* Au2Ag12In5 [C2/m]: GGA-PBEsol mean density of states in a window of roughly ±0.4 eV centred on E_F 0.270 states/eV per atom
* Rb2VCl4Br2 [I4/mmm], (101) surface, 11.5 Å film: mBEEF VBM depth below vacuum 6.45 eV
* Ba3Zn2P4(010) surface [C2/m], 8.6 Å thick: GGA-PBEsol surface energy σ 0.77 J m⁻²
* Ta3V2C5(100) surface [C2/m], 8.9 Å thick: GGA-PBEsol E_vac − E_F 4.23 eV
* MgPdGa [I4mm], V_Mg^×, 27-atom cell, chemical potentials of the pure elements: GGA-PBEsol formation energy E_f 1.42 eV
* Nb4WC2N3 [P-6m2], Mo_W, site fraction 1/4: r²SCAN+SOC energy of substitution -0.15 eV
* Ni2AgIn [P-6m2]: r²SCAN mean density of states in a window of roughly ±0.4 eV centred on E_F 0.909 states/eV per atom
* CrNi4 [I4/m], (001) surface, 5.2 Å film: v2-sregTM E_vac − E_F 4.74 eV
* titanium orthosilicate(010) surface [Cmmm], 12.6 Å thick: r²SCAN electron affinity (EA) 6.48 eV
* NbTeI3 [P2/c], 2D sheet, 1L: vdW-DF3-opt1 VBM depth below vacuum 5.35 eV
* GaAlBAs3(010) surface [Cm], 5.6 Å thick: r²SCAN electron affinity (EA) 4.93 eV
* YGe2NbO8 [I-4m2], Sb_Ge (site 1 of 2), site fraction 1/6: r²SCAN (remark: doubtful: the run may have ended in a false, metastable or unconverged electronic or spin state) net μ_spin per cell 0.111 μB, maximum local spin moment 0.023 μB